Simulation summary

- NiAl (nickel monoaluminide) [Pm-3m], randomly distributed substitutional Mo on Ni sites, 2.8 defects per 100 lattice sites, i.e. 6% of the Ni sublattice: DFT-PBEsol typical Mo–Mo nearest-neighbor distance 4.49 angstrom, typical separation of Mo from its nearest Ni neighbour 2.87 angstrom, typical separation of Mo from its nearest Al neighbour 2.54 angstrom, typical Ni–Ni nearest-neighbor distance 2.82 angstrom, typical separation of Ni from its nearest Al neighbour 2.46 angstrom, typical Al–Al nearest-neighbor distance 2.83 angstrom